Computed values

At the r2SCAN meta-GGA level, Sb replacing Ga (SbGa) in zinc indium gallium oxide ZnInGaO₄ [R3m] shows a unpaired electrons (charge +2) of 0.0, a unpaired electrons (charge +1) of 1 and a unpaired electrons (charge 0) of 0.0. According to HSE06 on r2SCAN geometries, an O atom (bonded to 2 Ga and 1 Zn; 3.14 Å from the defect) at interstitial H (charge +1; as a hydroxyl; nearest metals Zn at 2.3 Å, In at 2.3 Å, Zn at 2.4 Å, Ga at 2.7 Å and Zn at 3.0 Å) in a-In–Ga–Zn–O with cation ratio In:Ga:Zn = 2:1:3 (remark: such values missed their lab check; a learned potential made the glass) has a quadrupole coupling C_Q of ¹⁷O of 4.73 MHz. According to r2SCAN + Kubo-Greenwood on PBEsol geometries, N atoms dispersed at random in the lattice interstices of Al [Fm3̄m] (mean over directions with stationary atoms, 2.9 defects for every 100 sites of the host lattice) (remark: not checked against measurements) has a residual resistivity of 10.9 μΩ cm and a residual resistivity per defect concentration of 3.8 μΩ cm per % of sites. At the harmonic transition-state theory on r2SCAN+rVV10//rev-vdW-DF2 level, the elementary step CH₃NH₂* → CH₃* + NH₂* on NiSi(111) with mixed Ni/Si termination (remark: the same calculation in rev-vdW-DF2 missed its lab check on barriers) shows a log10 of the forward rate constant in s⁻¹ (200 °C) of -1.5, a log10 of the forward rate constant in s⁻¹ (300 °C) of 1.4, a log10 of the forward rate constant in s⁻¹ (400 °C) of 3.5, a log10 of the backward rate constant in s⁻¹ (300 °C, per site at unit coverages) of -11.8 and a log10 of the reaction probability per collision from the gas (300 °C) of -1.2. At the r2SCAN+rVV10 level, an isolated slab with 6 metal-atom layers built from bulk P21/c HfO₂ in the (010) orientation (pristine surfaces, ε_biaxial = -3%) (remark: not checked against measurements) shows an in-plane stress along the cell's 4.93 Å edge (of the equally strained bulk crystal, positive if tensile) of -9.23 GPa, an in-plane stress perpendicular to the cell's 4.93 Å edge (of the equally strained bulk crystal, positive if tensile) of -8.42 GPa, an in-plane shear stress magnitude along the cell's 4.93 Å edge (of the equally strained bulk crystal) of 3.05 GPa, a surface stress along the cell's 4.93 Å edge (positive if tensile) of -1.73 N/m, a surface stress perpendicular to the cell's 4.93 Å edge (positive if tensile) of 0.70 N/m and a magnitude of the shear surface stress along the cell's 4.93 Å edge of 0.23 N/m. According to HSE06 hybrid DFT, B replacing Mo (BMo) in 2H-MoSe₂ [P6₃/mmc] has a distance from the B atom to its nearest neighbour, Se (charge 0) of 2.02 Å, a displacement of the B atom from the lattice site (charge 0) of 0.92 Å, a distance from the B atom to its nearest neighbour, Se (charge -1) of 2.03 Å, a displacement of the B atom from the lattice site (charge -1) of 0.92 Å, a distance from the B atom to its nearest neighbour, Se (charge -2) of 2.02 Å and a displacement of the B atom from the lattice site (charge -2) of 0.87 Å. At the rev-vdW-DF2 level, the reaction Al(C2H5)3Cl* + Ir(CO)3* → Al(C2H5)2Cl* + Ir(C2H5)(CO)3* on Al/Ir-terminated IrAl(110) (remark: this method puts whole depositions too far uphill; a bond is so stretched that an adsorbate may be little more than its pieces) shows a reaction energy (each species adsorbed separately) of -0.75 eV. At the rev-vdW-DF2//r2SCAN+rVV10 level, the reaction MoO2(acac)2 → C10H13MoO6* + H* (by C-H scission; MoO2(acac)2 = bis(acetylacetonato)dioxomolybdenum) at a full inhibitor layer of bis(dimethylamino)dimethylsilane (bound by SiMe2(NMe2)2 → SiC6H17N2* + ½ H2; 2.0 per nm²) on pristine Mo(110) (A = 1.54 nm² per cell) (remark: not checked against measurements; a product has no bond to the surface, and might desorb; the inhibitors move aside, over an unknown barrier) shows a reaction energy (from the separated reactants to the adsorbed products) of -0.89 eV. At the r2SCAN on HSE06 geometries level, C replacing N (CN) in sinoite (Si₂N₂O) (charge 0, spin 1/2, about C1 symmetry, nucleus: O with 2 Si at 1.62 Å, 2.76 Å from the atom with the most spin) shows a quadrupole coupling eQVzz/h of ¹⁷O of -4.90 MHz and a net spin on the atom (in its Voronoi cell) of 0.023 electrons. According to HSE06 hybrid DFT, CaNi2As2 [I4/mmm] (r2SCAN structure) has a ballistic conductance per area (across the (001) plane) of 0.688 ×10¹⁵ S/m², a ballistic conductance per area (across the (100) plane) of 0.555 ×10¹⁵ S/m², a ballistic conductance per area (across the (110) plane) of 0.545 ×10¹⁵ S/m², a ballistic conductance per area (across the (101) plane) of 0.587 ×10¹⁵ S/m² and a ballistic conductance per area (across the (111) plane) of 0.564 ×10¹⁵ S/m². At the r2SCAN+rVV10 with HSE06 band edges level, F replacing Se (FSe) in wurtzite CdSe (remark: this method missed its lab check) shows a highest stable charge of 1 e and a lowest stable charge of 0.00 e. According to r2SCAN meta-GGA, an isolated [100] nanowire with a diameter of 0.63 nm, made of zirconium nitride ZrN [Fm3̄m] (12-atom Zr₆N₆ repeat unit) (remark: not checked against measurements) has an excess energy over the bulk crystal (0 K) of 0.952 eV/atom and an excess energy per nominal surface area (0 K) of 2.01 J/m². According to r2SCAN meta-GGA, Mg at the Cu(111)/TiN(111) coincidence interface with Ti-terminated TiN (0.66 nm² of interface per solute atom, surface cell ratio 4:3, relative rotation 30°, residual TiN strain -2.4% / -2.4%) (remark: not checked against measurements; an idealized interface, with no sites tried inside the TiN; the conductor would break within itself first) has a free-surface segregation energy from a substitutional site in bulk Cu (negative if bound) (solute on the Cu fracture surface) of -0.60 eV. At the ωB97M-V/SMD//B3LYP-D4 level, the second intermediate in the aqueous cleavage of the Si-N bond of Si(OH)3-N(SiH3)2 (a cluster model of silicon nitride) by F⁻ (3 further explicit waters, etchant at 1 mol/L, associative path; at this point: adduct) shows a Si-N Wiberg bond order (bond to the leaving group) of 0.33, an intrinsic atomic orbital charge on the central Si of 1.90 e, an intrinsic atomic orbital charge on the leaving N of -1.11 e and a Si-F Wiberg bond order (new bond) of 0.53. According to PBEsol on rescaled r2SCAN geometries, an extra O atom in amorphous W2N (in one cell, at the most stable site, with nearby atoms W 2.05, W 2.10, W 2.11, W 2.17 Å away, without zero-point energy) (remark: not checked against measurements; a cell of the glass isn't fully settled; a learned potential made the glass) has a solution energy at the most stable site (per atom, from triplet O2 gas) of -3.52 eV. At the HISS level, an As• defect bonded to one each of Al, Ga and In near the Al₂O₃/In₀.₅Ga₀.₅As(001) (As-terminated) interface (1.1 Å into the In0.5Ga0.5As from interface 1, the upper As-terminated (001) face of In0.5Ga0.5As against Al2O3, total charge 0, reaction: among the atoms of As• + HF, a step that breaks F-H and forms As-H) (remark: one path at one site in one model; a more direct path may be much lower; not checked against measurements) shows an energy of the transition state relative to the neutral dangling bond alone and HF in the gas of 0.25 eV. According to r2SCAN meta-GGA, the vacancy-B pair (VSi–BSi) in fluorite-type CoSi₂ (lowest-energy structure on the migration pathway) (remark: a rival form or path lies close; not checked against measurements) has a lowest principal value of the elastic dipole (positive if it expands the crystal) of -24.3 eV, a middle principal value of the elastic dipole (positive if it expands the crystal) of -15.7 eV and a highest principal value of the elastic dipole (positive if it expands the crystal) of -6.2 eV. According to PBE0-D3(BJ)//ωB97X-D3(BJ), the gas-phase protolysis MoH2Cp2 + HI → MoHCp2I + H2 (remark: the same calculation in ωB97M-V missed its lab check on transition metals' reaction enthalpies) has a reaction enthalpy at 298 K of -76.3 kJ/mol. At the B2GP-PLYP-D3(BJ)//ωB97X-D3(BJ) level, MnH⁻ formation by electron attachment to gas-phase MnH₂ with loss of a neutral hydrogen atom (remark: not checked against measurements) shows a thermochemical threshold energy at 0 K of 2.22 eV. At the r2SCAN meta-GGA level, the H-B pair (Hᵢ–B_Ge) in zinc-blende Si₀.₅Ge₀.₅ [F4̄3m] (ordered alloy, ground-state structure in each charge state) (remark: the pair may not be bound; not checked against measurements) shows a transition level above valence band (0/-2) of 0.75 eV, a pressure coefficient of the transition level's height above the valence band (0/-2) of -30 meV/GPa and a pressure coefficient of the transition level's depth below the conduction band (0/-2) of 12 meV/GPa. At the PBEsol on r2SCAN geometries level, the (111) γ-surface point halfway along 1/6[112̄] in a random fcc Al₀.₈₃₃Ag₀.₁₆₇ alloy (segregation not included) (remark: not checked against measurements) shows a generalized stacking fault energy of 167 mJ/m². According to PBEsol (partly with r2SCAN force constants) + T-matrix and Boltzmann transport, Ga replacing B (GaB) in BN [F4̄3m] (defect charge q = 0, n_def = 1 × 10^20 cm^-3, T = 300 K, RTA solution) (remark: the same calculation in r2SCAN missed its lab check) has a phonon frequency (below which 50% of the heat is carried) of 11 THz and a phonon mean free path (below which 50% of the heat is carried) of 84 nm. At the PBEsol + Boltzmann transport with electron-phonon scattering level, YCd₃ intermetallic [Fm3̄m] (remark: the same calculation in r2SCAN missed its lab check) shows a phonon-limited resistivity at 295 K of 13.9 μΩ cm and an electron mean free path at 295 K, as ρλ over the phonon-limited resistivity of 10.8 nm. At the rev-vdW-DF2 level, the (101) surface of Ni2Si [Pnma] (outer planes as cut: Ni/Si/Ni/Ni at depths of 0.0/0.3/0.5/0.6 Å, axes: 5.0 × 3.7 × 7.0 Å) (remark: not checked against measurements) shows a work function of 5.1 eV. Experiment gives Ni2Si (Pnma) a work function of 4.9 eV.